triclinic Ag2HgGeSOTe2 (P1, triclinic) was studied in HSE12, where its calculated band gap E_g equals 0.56 eV.
Within WC, IrGe2 (Fm-3m) is found to have a calculated band gap E_g of 0.00 eV.
Within GW (G0W0@HSE06), tetragonal SnPbTi2O6 (I4mm, tetragonal) is found to have a calculated band gap E_g of 3.01 eV.
Within HSEsol, the (110) surface plane of monoclinic CaZnP (C2/m, monoclinic) (11.2 Å film) is found to have a calculated band gap E_g of 0.00 eV.
monoclinic La2Co2Pb3GeSi2 (C2, monoclinic) was studied in r2SCAN meta-GGA, where its calculated band gap E_g equals 0.00 eV.
The (0001) surface of MoRu2 (P63/mmc) (13.0 Å film) was studied in DFT-LDA, where its calculated band gap E_g equals 0.00 eV.
The (11-20) surface of CsGeSbBr6 (P312) (10.8 Å film) was studied in HSEsol, where its calculated band gap E_g equals 3.13 eV.
Within HSE06 hybrid DFT, hexagonal BaPtTe (P63/mmc, hexagonal) is found to have a calculated band gap E_g of 0.00 eV.
Within DFT (PBEsol), the (110) surface of MgAu2Sn (Fm-3m) (7.1 Å film) is found to have a calculated band gap E_g of 0.00 eV.
The (10-10) surface plane of trigonal InGeO3 (P-31m, trigonal) (9.2 Å film) was studied in r2SCAN meta-GGA, where its calculated band gap E_g equals 1.68 eV.
Within r2SCAN meta-GGA, the (10-10) surface plane of trigonal TiPd7Cu4 (P-3m1, trigonal) (11.1 Å film) is found to have a calculated band gap E_g of 0.00 eV.
Within AM05, orthorhombic Al6PSb5 (Pmm2, orthorhombic) is found to have a calculated band gap E_g of 0.68 eV.